Fe<sub>5</sub>RhPt<sub>2</sub> (#156)
functional: r²SCAN
calculated E<sub>g</sub>: 0.00 eV

ScHfGa (#129)
functional: vdW-DF-C09
DOS within ~0.2 eV of E<sub>F</sub>: 0.817 states/eV per atom

vacancy-ordered double perovskite Rb<sub>2</sub>SeBr<sub>6</sub>, under uniaxial strain of +2.4% in the [111] direction, other dimensions fixed
functional: SevenNet-l3i5 (machine-learned potential)
strain energy: 0.960 meV/atom
axial stress under uniaxial loading (tensile positive): 0.334 GPa

Co<sub>5</sub>GaC<sub>2</sub> (#71), -0.5% equibiaxial strain in (001)
functional: r²SCAN
remark: doubtful: it relaxed to a cell whose proportions differ from the given one's by over 8%
V/N: 9.5 Å^3/atom

Co<sub>5</sub>Ni<sub>3</sub>Pd<sub>2</sub> (#38)
functional: GGA-PBEsol
V/N: 11.4 Å^3/atom

GaAl<sub>6</sub>NAs<sub>6</sub> (#8), -1.2% strain applied along the [100] axis
functional: r²SCAN
V/N: 20.5 Å^3/atom

Ti<sub>4</sub>AlGeC<sub>2</sub> (#187)
functional: PET-OMat-S (machine-learned potential)
G<sub>VRH</sub>: 109.4 GPa
Young's modulus (Voigt–Reuss–Hill average): 261.7 GPa
elastic stiffness constant C<sub>11</sub>: 288.7 GPa
elastic stiffness constant C<sub>12</sub>: 81.86 GPa
elastic stiffness constant C<sub>13</sub>: 63.13 GPa
elastic stiffness constant C<sub>33</sub>: 298.0 GPa

Y<sub>5</sub>La<sub>3</sub>Sb<sub>8</sub> (#166)
functional: MACE-MPA-0 (machine-learned potential)
E<sub>f</sub>: -1.20 eV/atom

Fe10SnSi (C2/m)
functional: r²SCAN
V/N: 12.3 Å^3/atom

Mg<sub>5</sub>Pd<sub>4</sub>Co (#123)
functional: GGA-PBEsol
E<sub>f</sub>: -0.50 eV/atom

Cs2RbKCd4Sb4 (C2/m), at 2 GPa
functional: r²SCAN
unit-cell edge length a: 22.80 angstrom
unit cell dimension b: 4.803 angstrom
length of lattice vector c: 8.306 angstrom
density ρ: 5.202 g/cm^3
average nearest-neighbour interatomic distance: 3.112 angstrom
minimum first-shell distance around Cs: 3.927 angstrom

GeBiSbSe4, sheet
functional: r²SCAN
calculated min. direct gap: 0.581 eV